First-principles data

With r²SCAN shifted to the HSE06 gap, we obtain for Cs2(NH3)H2 (Cm, monoclinic) a refractive index at 589 nm (at 34° from c) of 1.66, a refractive index at 589 nm (along b) of 1.67 and a refractive index at 589 nm (at 40° from a) of 1.68. With DFT-r2SCAN, we obtain for Y2NiIrB2N2 (P-4m2, tetragonal) a states at the Fermi level per eV per atom of its element (Y 4d) of 0.38, a states at the Fermi level per eV per atom of its element (Ni 3d) of 0.41, a states at the Fermi level per eV per atom of its element (Ir 5d) of 0.47, a states at the Fermi level per eV per atom of its element (B 2p) of 0.15 and a states at the Fermi level per eV per atom of its element (N 2p) of 0.11. Calculations on Y4Pt3Ag (Pm) with DFT-r2SCAN yield a shear modulus of 31.4 GPa, a Young's modulus of 85.2 GPa, a Poisson ratio of 0.36, a density of 9.63 g/cm³, a hydrostatic bulk modulus of 97.6 GPa and a universal anisotropy index of 0.31. With r²SCAN+U shifted to the HSE06 gap, we obtain for CuHgMn2O6 (C2/m, monoclinic) a refractive index at 589 nm (along c) of 2.16, a refractive index at 589 nm (along b) of 2.40 and a refractive index at 589 nm (perpendicular to the bc plane) of 2.44.